Calculated properties

CrNiO4Zn [Imma], substitutional S on the O site (S_O) (next to 1 Cr, 2 Ni and 1 Zn), 1 of 16 replaced by DFT-HSE06 → electronic density of states near the Fermi level (within about 0.4 eV) 0.009 states/eV per atom, net spin magnetization integrated over the cell 16 Bohr magnetons, maximum local spin moment 2.602 Bohr magnetons
Au4HfSc [P4/mmm], (110) facet, film thickness 9.9 Å by mBEEF (remark: doubtful: it includes the strain energy of another functional's geometry) → surface energy σ 1.21 J/m2
W2SeTe3 [Pm], sheet, 4 layers by HSE06+D3(BJ) (remark: doubtful) → vacuum work function 4.47 eV
CuIr [P4/nmm], (101) facet, film thickness 10.1 Å by PET-OMat-S (machine-learned potential) → surface energy σ 2.07 J/m2
MoRh6Ti8W [I4/mmm] by DFT-r2SCAN → D_calc 8.835 g/cc, average nearest-neighbour interatomic distance 2.665 Å, unit-cell edge length a 4.423 Å, c lattice constant 24.59 Å, Mo–neighbour distance averaged over the 8 closest atoms 2.685 Å, W–neighbour distance averaged over the 8 closest atoms 2.685 Å
SSe [P2_12_12_1], substitutional As on the S site (As_S) (site 2 of 2), 1 of 16 replaced by MACE-MPA-0 (machine-learned potential) (remark: doubtful: it includes the strain energy of another functional's geometry) → energy of substitution 0.18 eV
MgY3O [R-3m], Pb substituting for Mg, 1 in 7 by DFT-PBEsol → energy of substitution -1.51 eV
Pd2VZn [P4/mmm], (110) facet, film thickness 7.7 Å by MS-B86bl → electronic density of states near the Fermi level (within about 0.2 eV) 0.627 states/eV per atom, spin polarisation in the vicinity of the Fermi level 26.86 %, maximum local spin moment 2.197 Bohr magnetons